Computed values

1. Sc3CrC3 (001) (Cmcm), non-spin-polarized: DFT-PBEsol γ_surf 1.50 J/m^2
2. TaPd5 (151) (Cmmm): DFT (r2SCAN) γ_surf 1.77 J/m^2
3. PrNi2Sn2 (I4/mmm), (103) surface, no spin: DFT (r2SCAN) γ_surf 0.81 J/m^2
4. LiNi4Zn8 (101) (I4/mmm), non-spin-polarized: DFT (r2SCAN) γ_surf 1.52 J/m^2